{"formula": "Sr4Zr3PbO12", "sg": "P-1", "xc": "r²SCAN", "remark": "doubtful", "hole mass (harmonic mean over directions) [m_e]": 1.179}
{"formula": "Li2In2STe3", "sg": "C2", "xc": "optB88-vdW", "hole mass (harmonic mean over directions) [m_e]": 0.366}
{"formula": "Sn6SiS8", "sg": "F-43m, #216", "xc": "r²SCAN", "remark": "doubtful", "hole mass (harmonic mean over directions) [m_e]": 1.651}
{"formula": "HfTiPtS6", "sg": "P3m1", "xc": "BEEF-vdW", "remark": "doubtful", "hole mass (harmonic mean over directions) [m_e]": 0.265}
{"formula": "In2CaS4", "sg": "Cccm, #66", "xc": "LMBJ", "hole mass (harmonic mean over directions) [m_e]": 0.876}
{"formula": "ordered Cs1.5Na0.5WO4", "sg": "P-3m1, #164", "xc": "GGA-PBEsol", "hole mass (harmonic mean over directions) [m_e]": 3.728, "shear modulus (Hill average) [GPa]": 11.71, "Young's modulus (Hill average) [GPa]": 30.49, "elastic constant C11 [GPa]": 42.61, "elastic constant C12 [GPa]": 21.03, "elastic constant C13 [GPa]": 8.60}
{"formula": "In3LuC6N12", "sg": "R3, #146", "xc": "r2SCAN+SOC", "hole mass (harmonic mean over directions) [m_e]": 1.568, "energy of mixing from Lu2C3N6 and In2C3N6 in the R-3c structure [meV/atom]": 4.828}
{"formula": "Cd2Cu2Ba2S5", "sg": "C2/m, #12", "xc": "DFT-LDA", "hole mass (harmonic mean over directions) [m_e]": 0.555}
{"formula": "InScTeS5", "sg": "P1, #1", "xc": "HSE", "remark": "doubtful", "hole mass (harmonic mean over directions) [m_e]": 1.603}
{"formula": "Li3Zr3PdPt2Ga3", "sg": "Imm2", "xc": "r²SCAN", "remark": "doubtful", "hole mass (harmonic mean over directions) [m_e]": 0.776}
{"formula": "ZrCaO3", "sg": "R3c, #161", "xc": "LMBJ", "hole mass (harmonic mean over directions) [m_e]": 3.073}
{"formula": "ordered Cs0.2Rb0.8Cl", "sg": "Immm, #71", "xc": "r2SCAN+D3(BJ)-ATM", "remark": "doubtful", "hole mass (harmonic mean over directions) [m_e]": 1.612}